Calculated properties

1. extra Co atom in OSG (SiCOH) with a CH3:Si ratio of 1:3, charge -1, mean over cells' lowest sites: DFT-r2SCAN (remark: the glass is a bond-switching model) Co Bader charge 0.34 e, total spin magnetic moment 2 Bohr magnetons
2. anatase titanium(IV) oxide, vanadium at the Ti position, charge +2, spin 1/2, about C1 symmetry, nucleus: Ti with 6 O at 1.84 to 2.07 Å, 2.07 Å from the atom with the most spin: PBEsol on HSE06 geometries (remark: a lower, rearranged state exists) atomic spin population (Voronoi partitioning) -0.022 electrons